Computed values

HSE06+D3 run on C7H6P2 (P21) (remark: doubtful) finished: mean electron mass = 2.94 m_e
HISS run on AgGaS2 (P3m1), -3% [11-20] uniaxial strain (remark: doubtful: the cells may differ in a second way, such as a distortion that only some of them made, so their differences needn't come from the stated change) finished: mean electron mass = 0.54 m_e